First-principles data

[PET-OMAD-S (machine-learned potential)] hcp copper in #194 (remark: without LO-TO splitting): highest optical phonon frequency at Γ = 255 cm⁻¹
[r²SCAN+SOC] Y3InN in #221, (001) biaxial strain, ε∥ = +2.25%, ε⊥ = 0: N(E) within ~0.2 eV of EF = 0.424 states/eV per atom, strain energy = 15.07 meV/atom, average in-plane stress (σxx + σyy)/2 (tensile > 0) = 4.556 GPa
[HSE06] LiCd2AlSe4 in #121: calculated band-gap energy = 2.6 eV
[HSE06] zincblende cadmium(II) selenide in #216, -2.4% strain along the [111] axis, no transverse cell relaxation: calculated band-gap energy = 1.5 eV [measured: unstrained CdSe (sphalerite, F-43m): band gap = 1.7 eV (300 K, direct)]
[PBEsol] VCo3Al2 in #123, +1.2% [001] uniaxial strain: wavenumber of the lowest-lying optical phonon at the Brillouin zone centre (negative if imaginary) = 153.2 cm⁻¹
[PBEsol] InGaS2 in #11: mh* (harmonic average over directions) = 0.565 m_e, shear modulus (VRH average) = 7.11 GPa, Hill-averaged Young's modulus = 18.72 GPa, Poisson's ratio from the Hill-averaged bulk and shear moduli = 0.316, longitudinal wave velocity of the polycrystalline aggregate = 2.617 km/s
[HSE06] K2Li2STe in #99: a = 4.562 Å, lattice parameter c = 7.409 Å, crystallographic density Dx = 2.711 g/cm3, average distance from each atom to its closest neighbor = 2.865 Å, average distance from S to its 4 nearest neighbors = 2.609 Å
[r2SCAN] CaPdAu4 in #216: volume per atom = 19 Å³ per atom
[PBEsol] LiNi2Sb in #225: formation energy per atom = -0.3 eV atom⁻¹
[PET-OMat-S (machine-learned potential)] LiYAuGa in F-43m: wavenumber of the lowest-lying optical phonon at the Brillouin zone centre (negative if imaginary) = 75.34 cm⁻¹
[MS-PBEl] ScIn4N5 in #119 (remark: doubtful: the gap is so narrow that the bands may be inverted): mh* (harmonic average over directions) = 0.580 m_e
[r2SCAN] sodium fluorotitanate in #189 (remark: doubtful: two programs disagree under PBEsol): static k value = 17